DFT results

compound; system; method; remark; reaction energy (electronic) [eV]; free energy change of the reaction at 200 °C, 1 bar of each gas [eV]; free energy change of the reaction at 300 °C, 1 bar of each gas [eV]; free energy change of the reaction at 400 °C, 1 bar of each gas [eV]
the reaction Ru(cod)(CO)3(g) + 1/9 (CH3)3CNH2(g) → Ru(s) + 59/18 CH3CCH(g) + 3/2 CO2(g) + 1/9 HCN(g); cod: 1,5-cyclooctadiene; rev-vdW-DF2; this method missed its lab check, putting depositions too far uphill; 5.01; 1.55; 0.90; 0.25
the reaction MoO2F2(g) + CH3OH(g) → Mo(s) + CO2(g) + H2O(g) + 2 HF(g); -; optB88-vdW//rev-vdW-DF2; this method missed its lab check, putting depositions too far uphill; 1.50; 0.29; 0.05; -0.19
reaction Ir(acac)(CO)2(g) + 15/4 O2(g) → Ir(s) + 3 CO2(g) + 4 CO(g) + 2 H2(g) + 3/2 H2O(g); acac: acetylacetonate; RPBE//rev-vdW-DF2; this method missed its lab check, putting depositions too far uphill; -11.15; -15.48; -16.26; -17.05